Relaxed structures from a DFT study of an O vacancy near the interface of HfO2 on In-terminated InP(001)

They can include metastable forms and reference structures, such as a clean host or a free molecule. Learned potentials proposed many of the starting structures, and made any amorphous part.

A periodic cell (H4Hf80In96O181P80), relaxed in HSE06:
441
Lattice="11.8136 11.8136 0 -11.8136 11.8136 0 -0.8021 0.7051 27.9106" pbc="T T T"
H 9.513 10.548 0.102
O 1.359 1.653 0.203
In -2.698 5.641 0.233
In -2.728 17.477 0.225
In -0.087 8.847 0.285
In -6.507 9.338 0.283
In 5.261 9.316 0.283
O 1.464 13.281 0.272
In -0.063 20.647 0.259
H -2.026 10.508 0.575
In -0.215 14.997 0.577
In -2.963 12.023 0.663
In 8.688 11.962 0.676
In -0.311 3.071 0.774
In -9.062 11.986 1.143
In 2.792 11.931 1.229
P -4.65 16.325 1.542
P 4.023 7.56 1.638
P 7.2 16.313 1.575
P 1.395 16.644 1.615
P 4.071 19.395 1.628
P 1.307 4.798 1.662
P -1.729 7.501 1.675
P -4.823 10.582 1.749
P -1.728 19.336 1.657
P 6.928 10.515 1.831
P -7.479 13.742 1.876
P 4.398 13.706 1.907
P 1.097 10.339 2.045
P 1.087 22.197 1.998
P -1.683 13.615 2.11
P 9.999 13.475 2.185
In 5.648 6.064 2.999
In 5.676 17.898 3.009
In -3.298 9.029 3.093
In 8.512 8.987 3.133
In 2.645 3.336 3.236
In -0.237 6.063 3.225
In 2.688 15.15 3.207
In -0.203 17.887 3.172
In -6.17 12.037 3.317
In -3.326 15.046 3.342
In 2.702 20.747 3.328
In 2.681 8.892 3.375
In -0.283 11.987 3.432
In 5.644 12.015 3.399
In 8.458 15.023 3.409
In 11.516 11.94 3.482
P -4.729 7.535 4.606
P 7.064 7.499 4.612
P 1.266 1.701 4.718
P 4.21 4.708 4.68
P -1.84 10.448 4.7
P 9.966 10.405 4.74
P -7.681 10.526 4.734
P 1.291 13.534 4.695
P -1.751 16.5 4.706
P 4.227 16.534 4.673
P -1.77 4.662 4.755
P 1.155 7.499 4.813
P 4.113 10.499 4.77
P -4.716 13.493 4.797
P 1.178 19.337 4.764
P 7.085 13.477 4.871
In -6.18 9.008 6.143
In -0.287 14.955 6.134
In -0.293 3.121 6.177
In -3.28 6.12 6.187
In 2.704 6.075 6.224
In -0.33 9.037 6.197
In 5.641 8.994 6.153
In 8.591 11.943 6.239
In -9.149 12.003 6.219
In -3.236 11.961 6.201
In 2.657 12.019 6.217
In -6.223 14.993 6.189
In 5.573 15.009 6.217
In -3.259 17.922 6.172
In 2.709 17.91 6.198
In -0.307 20.821 6.21
P 1.179 4.606 7.644
P -4.711 10.47 7.643
P -1.732 13.443 7.634
P 1.174 16.439 7.611
P -1.794 7.566 7.667
P 4.153 7.575 7.681
P 7.11 10.447 7.66
P 1.148 10.539 7.651
P 10.082 13.425 7.674
P -7.687 13.51 7.661
P 4.112 13.517 7.67
P -4.723 16.436 7.665
P 7.071 16.452 7.689
P -1.788 19.364 7.668
P 4.146 19.402 7.679
P 1.159 22.335 7.665
In -6.199 11.981 9.046
In 5.626 11.992 9.031
In 2.624 3.151 9.13
In -0.301 6.086 9.11
In 2.632 9.058 9.107
In -3.232 14.916 9.082
In 8.568 14.919 9.092
In 2.601 14.984 9.115
In -0.294 17.895 9.111
In 2.624 20.852 9.144
In -3.247 9.017 9.16
In -0.304 11.979 9.18
In -6.194 17.907 9.155
In 5.579 17.908 9.182
In -3.22 20.822 9.173
In -0.297 23.764 9.207
P -1.766 4.584 10.547
P -7.686 10.559 10.539
P 4.139 10.561 10.507
P -4.71 13.409 10.533
P 7.095 13.409 10.533
P -1.755 16.386 10.548
P 4.062 4.66 10.604
P -4.713 7.546 10.629
P 1.138 7.598 10.587
P -10.649 13.509 10.624
P 1.153 13.522 10.612
P 4.001 16.478 10.621
P -4.691 19.344 10.634
P 1.123 19.386 10.625
P -1.727 10.43 10.656
P -1.724 22.225 10.693
In -6.254 14.894 11.901
In 5.542 14.905 11.886
In -6.231 9.068 11.988
In 5.622 9.106 11.96
In -3.262 11.9 12.022
In 8.567 11.936 12.04
In -9.149 12.025 12.018
In 2.684 12.038 11.974
In -0.308 3.187 12.097
In -3.255 5.979 12.06
In 2.585 6.173 12.098
In -0.26 15.044 12.113
In -3.202 17.807 12.067
In -0.321 8.924 12.238
In 2.5 17.925 12.182
In -0.319 20.717 12.289
P -1.825 13.478 13.419
P -4.79 16.31 13.378
P 6.986 16.295 13.359
P -7.739 7.705 13.487
P 4.139 7.731 13.462
P -10.526 10.538 13.523
P -4.753 10.461 13.529
P 1.317 10.545 13.469
P 7.062 10.479 13.538
P 4.197 13.426 13.517
P -7.644 13.48 13.521
P 9.924 13.537 13.456
P 1.066 4.758 13.612
P -1.794 7.321 13.655
P -1.821 19.129 13.721
P 0.96 16.562 13.752
In -0.462 11.842 14.679
In 2.85 15.185 14.66
In -8.874 15.323 14.705
In 5.595 17.905 14.676
In -6.13 17.975 14.677
In -0.529 23.678 14.667
In -3.53 14.678 14.831
In -3.39 8.842 14.94
In 2.996 9.388 15.022
In -6.052 12.092 14.963
In 5.785 12.076 15.033
In -3.414 20.687 14.982
In -8.845 9.379 15.05
In 8.31 14.834 15.061
O -1.612 10.144 15.155
O -1.648 21.966 15.168
In -0.355 6.077 15.467
O 4.105 5.118 15.55
O 3.965 16.852 15.556
O -4.814 7.207 15.794
In -0.869 17.813 15.786
O -7.392 10.701 15.949
O -4.685 13.317 15.915
O -2.379 16.097 15.881
O -4.737 18.991 15.859
O 4.462 10.609 16.034
O 7.089 13.279 16.028
H 2.036 8.767 16.312
H 2.272 20.626 16.53
O -0.45 7.865 16.714
O -0.252 11.827 16.741
O 2.474 14.78 16.717
O -9.225 15.035 16.718
O -0.4 19.715 16.744
O -0.229 23.604 16.727
O -1.106 4.728 16.858
O 1.212 5.755 17.003
Hf -1.11 9.831 17.036
Hf -1.099 21.646 17.044
O -3.219 9.055 17.117
O 0.894 17.44 17.115
O -3.223 20.821 17.151
Hf 2.959 16.816 17.314
Hf 3.334 5.215 17.419
Hf -2.853 4.04 17.633
O 5.037 12.944 17.739
O -6.86 12.99 17.691
O -4.859 15.426 17.709
O 3.091 7.239 17.837
Hf -4.577 7.479 17.77
O -5.069 11.242 17.803
Hf -2.932 15.86 17.784
Hf -4.631 19.194 17.847
Hf -7.057 10.889 17.9
O 6.796 11.213 17.876
O -2.778 13.819 17.906
O -0.145 14.639 17.946
O -1.622 17.538 17.9
O 3.077 18.768 17.904
Hf 4.822 10.846 17.975
O 9.166 13.845 17.967
O 7.038 15.507 18.037
Hf 1.036 7.547 18.133
O -6.146 8.797 18.106
O 0.457 2.519 18.211
Hf -4.812 13.337 18.152
Hf 7.091 13.329 18.216
Hf 3.334 13.782 18.238
Hf -8.594 13.865 18.218
Hf 1.004 19.34 18.224
O -3.323 5.928 18.27
O 5.823 8.757 18.321
O 0.635 9.547 18.254
O -2.074 11.09 18.311
O 9.769 11.06 18.342
O 4.3 15.689 18.293
O -6.405 18.061 18.298
O 0.625 21.327 18.298
Hf -0.852 1.027 18.388
O -8.956 11.772 18.412
O 2.893 11.753 18.405
Hf -0.953 12.881 18.368
O -7.427 15.621 18.395
Hf 0.208 4.437 18.523
O -6.003 6.352 18.805
Hf -0.007 16.36 18.809
O -4.013 17.417 18.935
O 2.094 4.919 19.116
Hf 8.11 10.148 19.064
Hf -3.744 10.233 19.058
O 1.976 16.558 19.167
O -1.754 4.301 19.376
O -0.386 6.722 19.432
Hf -7.481 7.73 19.354
Hf 4.268 7.66 19.434
O -3.33 19.777 19.402
O -3.413 8.076 19.452
Hf -5.856 16.358 19.474
O -7.82 9.806 19.552
O 3.957 9.762 19.555
O -11.418 11.792 19.634
O 0.399 11.869 19.595
O -1.959 15.953 19.619
Hf 5.756 16.236 19.593
Hf -9.961 10.409 19.688
Hf 1.834 10.435 19.669
O -0.221 18.613 19.815
O -4.137 12.263 19.9
O 7.743 12.286 19.935
O 6.147 14.291 19.931
O -5.501 14.408 19.883
O 2.145 19.996 19.922
Hf -2.312 6.416 19.957
O 2.075 8.134 19.95
Hf -2.328 18.118 20.004
O 3.045 14.221 20.155
O -8.768 14.29 20.151
O -1.391 1.489 20.492
O 4.176 5.622 20.515
O -1.443 13.302 20.527
O 0.339 4.118 20.639
O -2.347 10.168 20.626
O -5.066 9.818 20.656
O 6.79 9.821 20.678
O 4.09 17.069 20.688
O -2.33 21.935 20.651
O -6.817 12.12 20.759
O 5.019 12.08 20.776
O 0.233 15.858 20.796
Hf 2.281 4.317 21.083
Hf 2.235 16.064 21.137
Hf -1.521 3.344 21.316
O -7.024 7.87 21.341
Hf -0.876 11.471 21.253
Hf -0.867 23.28 21.281
O 4.818 8 21.416
O 0.557 9.895 21.353
Hf -6.877 10.227 21.444
Hf -5.067 13.215 21.444
O 0.551 21.686 21.376
Hf 4.951 10.194 21.469
O -8.992 11.102 21.502
O 2.819 11.104 21.497
Hf 6.8 13.201 21.472
Hf -1.619 15.1 21.506
O -5.324 16.818 21.521
O 6.506 16.791 21.517
O -2.52 5.234 21.607
O -2.528 17.034 21.746
Hf 1.064 19.607 21.749
Hf 1.154 7.855 21.811
Hf -8.443 13.096 21.777
Hf 3.435 13.075 21.804
O 8.28 14.594 21.995
Hf -3.621 9.903 22.146
O -3.59 14.554 22.103
Hf 8.204 9.905 22.173
O -9.826 14.546 22.308
O 1.999 14.49 22.341
O 1.886 5.983 22.354
O 1.885 17.759 22.365
Hf 4.981 17.87 22.388
Hf -6.798 17.95 22.367
O -3.592 7.987 22.524
O -6.818 13.946 22.55
O -5.067 11.427 22.649
O -11.367 12.261 22.62
O 0.421 12.259 22.6
O 5.043 13.943 22.589
O -3.627 19.807 22.563
O 6.762 11.426 22.679
O -0.372 7.72 22.937
O -2.132 11.202 22.861
O 9.681 11.198 22.876
O 2.386 8.807 23.007
O -0.389 19.514 22.966
O 2.342 20.577 22.982
O -0.598 3.311 23.057
Hf -3.88 4.607 23.136
O -7.849 16.38 23.163
Hf -3.973 16.434 23.204
Hf -10.182 10.688 23.275
Hf 1.632 10.722 23.278
O -0.666 15.177 23.313
O -7.156 10.152 23.432
O 3.953 16.32 23.404
O 4.643 10.217 23.458
O 2.712 12.544 23.753
O -9.075 12.584 23.754
Hf 0.743 2.101 23.866
O -5.273 6.028 23.87
Hf 0.741 13.846 23.875
O -5.304 17.895 23.895
O 4.034 6.834 24.161
O 4.055 18.629 24.155
O -2.69 5.96 24.288
O -3.765 9.845 24.279
O 8.049 9.862 24.327
O -0.046 10.033 24.312
O -2.756 17.78 24.336
O -0.043 21.841 24.326
Hf 2.24 5.68 24.421
Hf -7.208 14.832 24.427
O 6.715 15.034 24.367
O -5.265 15.097 24.365
Hf 2.214 17.478 24.449
Hf -3.76 7.75 24.5
Hf 4.791 14.809 24.511
Hf -3.776 19.584 24.541
O -2.728 3.471 24.581
Hf -5.554 10.877 24.64
O 2.199 3.598 24.672
Hf 6.263 10.9 24.661
O -2.879 15.277 24.668
O 1.827 15.463 24.725
O -0.992 0.918 24.764
O 0.184 5.91 24.831
O -5.789 8.462 24.812
O 5.987 8.505 24.814
Hf -8.055 8.798 24.816
Hf 3.756 8.838 24.835
Hf -1.93 10.809 24.832
O -0.979 12.759 24.794
Hf -1.918 22.617 24.845
Hf -0.104 8.056 24.926
O 0.155 17.738 24.876
Hf -0.094 19.861 24.944
O -6.574 12.711 24.957
O 5.208 12.701 24.974
O -9.333 10.379 25.118
O 2.453 10.396 25.141
Hf -1.433 16.538 25.234
Hf -1.399 4.75 25.305
O 1.962 7.628 25.267
O -3.859 12.003 25.322
O 7.993 12.066 25.311
O 1.976 19.426 25.281
O -2.007 8.58 25.386
O -1.999 20.392 25.415
Hf -4.025 13.942 25.637
Hf -6.291 6.523 25.727
Hf 7.995 13.986 25.674
Hf -6.333 18.368 25.74
O -0.054 3.244 25.781
Hf -8.405 12.095 25.779
Hf 3.386 12.116 25.782
O 1.366 13.129 25.842
O -10.369 13.042 25.915
O -6.83 16.444 26.026
O -6.977 10.425 26.123
O 4.819 10.448 26.139
O 5.163 16.386 26.086
O 3.685 14.244 26.346
O -0.271 15.214 26.334
O -4.44 6.875 26.41
O -8.097 14.208 26.395
O -4.501 18.745 26.431
Hf -0.557 1.199 26.635
Hf -9.957 15.1 26.646
O 2.232 5.253 26.664
O -7.621 7.739 26.655
O 4.155 7.777 26.672
Hf -0.617 13.008 26.699
Hf 1.815 15.104 26.691
O 2.353 17.052 26.655
O -1.124 11.061 26.773
O -1.122 22.899 26.791
O -2.463 13.728 26.991
O 9.535 13.952 27.031
O 0.222 8.216 27.086
O 0.269 20.033 27.098
O -2.026 5.094 27.211
O -2.117 16.981 27.158
O -5.073 14.072 27.34
O 6.797 14.058 27.312
In 2.015 7.182 27.506
In 2.068 18.98 27.512
O 3.129 11.626 27.746
O -8.668 11.617 27.755
In -6.669 15.29 27.844
In 5.195 15.271 27.893
